Calculated properties

## tetragonal Zn4SeSTe2 [P-42m, no. 111]
PBE+D4 results
excess enthalpy over a mechanical mixture of P-4m2 Zn2SeTe and P-4m2 Zn2STe: 2.598 meV/atom